gaseous Ru(O2CH)2, name: bis(formato)ruthenium / binary-encounter-Bethe (BEB) theory on Hartree-Fock orbitals with an ωB97M-V threshold (remark: not checked against measurements; Hartree-Fock's electronic state may differ from DFT's) / maximum total electron-impact ionization cross section: 13.2 Å² / electron energy at the ionization cross section maximum: 96 eV
[WO<sub>2</sub>(O<sub>2</sub>)(OH)]⁻ in aqueous solution, roughly trigonal bipyramidal, singlet, ligand bound by 2 O; ligand, in any protonation state: peroxide / B3LYP-D4/C-PCM with no outer waters / maximum harmonic frequency ω<sub>max</sub>: 3796 cm^-1
hydroxylated α-Al<sub>2</sub>O<sub>3</sub>(0001) surface with 15.3 bridging OH groups per nm², Ta atom (in C8H24N4Ta; bonded to 4 N, and to O of the surface) of the adsorbed product of the step O-H* + Ta(NMe2)5 → O-Ta(NMe2)4* + HNMe2, coverage 0.73 per nm² / r2SCAN+rVV10 (remark: the product may have lower forms) / minimum bond distance r<sub>min</sub>(Ta–N): 1.99 Å / longest Ta-N bond distance: 2.13 Å / Ta(adsorbate)-O(surface) bond distance: 1.87 Å / height relative to the topmost heavy atom of the surface before adsorption: 2.3 Å
interstitial O near the interface of amorphous Al2O3 on amorphous InGaZnO4, 2.3 Å into the amorphous InGaZnO4 from interface 1, bonded to 2 O at charge +2, bonded to 2 Ga + 1 Zn at charge -2 / HSE (remark: one site in one model; a metastable level; includes a wider rearrangement of the stack; this method missed its lab check; includes rebonding) / mass-weighted distortion ΔQ (+2/+1): 26.1 amu^½ Å
interstitial O in amorphous In-Ga oxide (In:Ga = 3:1), at a site where it rests at charge 0 as a peroxide ion, with O bonded to In at 2.11 Å, In at 2.13 Å, and O bonded to In at 2.12 Å, Ga at 2.14 Å / HISS (remark: a learned potential made the glass; not checked against measurements, and a related check on crystals missed; one site in one model; includes a lasting rearrangement of the glass) / (0/2-) transition level below the conduction band: 1.03 eV / (0/2-) transition level above the valence band: 2.16 eV
NiO(acac)/Ni(111) adsorption system, acac: acetylacetonate / rev-vdW-DF2 / shortest bond from adsorbate Ni to surface Ni: 2.34 Å / shortest C–Ni bond length between adsorbate and surface: 2.01 Å / shortest O–Ni bond length between adsorbate and surface: 1.88 Å / maximum C-C bond length within the adsorbate: 1.51 Å / longest nickel-oxygen bond length in the adsorbate: 1.94 Å / longest carbon-oxygen bond length in the adsorbate: 1.36 Å
gallium mononitride, titanium interstitial migration, path: the lowest for long-range travel within one plane, charge +3 / GGA-PBEsol (remark: the supercell may bias an open shell's anisotropy; not checked against measurements) / strain derivative of the migration barrier for biaxial strain in the (001) plane (tensile positive): -34 meV/% / minimum strain derivative of the migration barrier over orientations, uniaxial stress along [100] (tensile strain positive): -93 meV/% / upper limit over orientations of the slope of hopping barrier versus tensile strain, uniaxial loading along [100]: 54 meV/%
monoclinic hafnium(IV) oxide, substitutional mercury on the hafnium site, net spin 0 μB at charge +2 and 1 μB at charge +1 / r²SCAN (remark: this method missed its lab check) / (2+/+) double donor level above the valence band: 0.35 eV / (2+/+) double donor level below the conduction band: 4.23 eV
the reaction Al(N(CH3)2)2(Cp)* → Al(N(CH3)2)(Cp)* + N(CH3)2* on Al/Ir-terminated IrAl(110) / RPBE//rev-vdW-DF2 (remark: this method puts whole depositions too far uphill) / reaction energy relative to isolated adsorbed species, without coadsorbate interactions: -0.09 eV
cleavage of fluorine from surface-bound Al(CH<sub>3</sub>)ClF, with Al(CH<sub>3</sub>)Cl and F both staying adsorbed, on RuAl(100) terminated by aluminum / optB88-vdW//rev-vdW-DF2 (remark: the same calculation in rev-vdW-DF2 missed its lab check) / activation barrier relative to the adsorbed reactant: 0.97 eV / apparent activation barrier, referenced to the gas-phase reactant: -1.41 eV
gaseous W(CO)(NH3), name: ammine(carbonyl)tungsten / binary-encounter-Bethe (BEB) theory on Hartree-Fock orbitals with an ωB97M-V threshold (remark: not checked against measurements; Hartree-Fock's electronic state may differ from DFT's) / electron-impact ionisation rate coefficient for Maxwellian electrons at kT = 2 eV: 2.5e-15 m³/s / electron-impact ionisation rate coefficient for Maxwellian electrons at kT = 3 eV: 1e-14 m³/s / electron-impact ionisation rate coefficient for Maxwellian electrons at kT = 5 eV: 3.7e-14 m³/s / electron-impact ionisation rate coefficient for Maxwellian electrons at kT = 10 eV: 1.2e-13 m³/s
Ru(0001) slab with an ordered (2×2) overlayer of O adatoms in threefold hcp positions (¼ monolayer), O atom (in CO; bonded to C) of reacted Cr(CO)6 (split into C5CrO5 (on Ru) and CO (on Ru)), coverage 0.99 per nm² / PBEsol ΔSCF on r2SCAN+rVV10 geometries (remark: not checked against measurements; other products may be lower) / BE(O 1s) + Φ(adsorbate-free surface) − BE(O 1s, O bonded to C in Cr(CO)<sub>6</sub> gas): -2.80 eV
diamond cubic Si (Fd-3m), interstitial Pt, neutral / GGA-PBEsol (remark: from a small supercell, whose images affect the defect strongly; rough, as an atom is too loosely held to be harmonic; rough, as it relaxed to another structure than r2SCAN's; that move may be an artifact of one k-point; rough, as its distortion may be an artifact of one k-point) / smallest eigenvalue of the on-site force-constant matrix of Pt: 1.9 eV/Å² / intermediate principal value of the onsite force-constant tensor Φ<sub>ii</sub> of the platinum atom: 10.3 eV/Å² / maximum principal value of the onsite force-constant tensor Φ<sub>ii</sub> of the platinum atom: 12.2 eV/Å²
C on Se's site in free-standing monolayer WSe2 (2H) under 2% biaxial compression / HSE (remark: such values missed their lab check) / (0/-) acceptor level above the valence band: 1.19 eV / (0/-) acceptor level below the conduction band: 0.96 eV / ε(0/-1) vs. vacuum: -4.21 eV / (-/2-) double acceptor level above the valence band: 2.42 eV / (-/2-) double acceptor level below the conduction band: -0.27 eV / ε(-1/-2) vs. vacuum: -2.99 eV
cubic molybdenum (Im-3m), freestanding 3.94 nm (100) film, 25 atomic layers, 300 K, current along [011] / r²SCAN (remark: not checked against measurements) / ballistic conductance per unit width for a Fermi level shift of -0.2 eV: 41.3 G₀/nm / ballistic conductance per unit width for a Fermi level shift of -0.1 eV: 42.3 G₀/nm / ballistic conductance per unit width for a Fermi level shift of +0.1 eV: 40.8 G₀/nm / ballistic conductance per unit width for a Fermi level shift of +0.2 eV: 43.1 G₀/nm
•N=Si2 center near the interface of Si<sub>4</sub>O<sub>5</sub>N<sub>2</sub> on Si(001), 4.6 Å into the amorphous Si4O5N2 from interface 2, total charge 0, reaction: N-H + H′2 → N-H′ + HH′ / RPBE + transition-state theory with a kT/h prefactor (remark: one path at one site in one model; not checked against measurements) / log10 of the ZPE-corrected reverse rate constant in s⁻¹ at 125 °C: -23.4 / log10 of the ZPE-corrected reverse rate constant in s⁻¹ at 400 °C: -8.3